DFT results

When the Cu-doped Σ7 (321)[-111] symmetric tilt grain boundary of fcc Ir (substituting for Ir, 3.62 solute atoms per nm²) is calculated with PBEsol + SOC + Landauer transport (remark: the same calculation in r2SCAN missed its lab check on pure metals' clean boundaries; may not be converged), the excess specific resistance relative to the clean boundary is 0.17 fΩ m², the RA is 0.913 fΩ m², the mean reflection coefficient for electrons is 63.6 % and the ballistic Landauer conductance per unit area is 0.6963 ×10¹⁵ S/m².